According to r²SCAN, monoclinic In3Te2Se in C2/m has a volume of 33.6 Å³ per atom. At the r²SCAN level, SrZnAsF in P4/nmm shows an energy of formation of -2.12 eV per atom. According to r²SCAN, L21 AlCu2Sc has a density of 5.66 g/cm³, an energy above competing phases of -34 meV/atom, a cohesive energy of 4.29 eV/atom and a states at Fermi level of 0.37 per eV per atom. According to r²SCAN, trigonal Ir2Rh3Sc in P-3m1 has an energy above competing phases of 15 meV/atom and a states at Fermi level of 0.79 per eV per atom. According to a relaxation time of 10 fs in r2SCAN with spin-orbit coupling, orthorhombic ordered ScSBr0.5Cl0.5 in Pmm2 has a peak power factor with electrons at 600 K for 10 fs of 54.5 μW/(cm K²) and a peak power factor with holes at 600 K for 10 fs of 15.2 μW/(cm K²). At the r2SCAN with independent particles and HSE06's gap, where absorption reaches 1 per μm level, rhombohedral MoLiAsO6 in R3 (remark: by direct transitions alone, 0.53 eV above the indirect gap) shows a photon energy at which absorption reaches 1 per μm of 3.73 eV. According to r²SCAN, orthorhombic TiInLiS4 in Imma has an energy of formation of -1.24 eV per atom. At the DFT-LDA level, tetragonal SnHgLi2 in P4/mmm shows an energy of formation of -0.43 eV per atom.